DFT results

HfPdSi (Pnma) was studied in PBEsol+DMFT, where its largest screened d-shell local moment in the paramagnetic phase equals 0.022 Bohr magnetons, its max. instantaneous d moment equals 0.802 Bohr magnetons and its mass enhancement m*/m equals 1.008.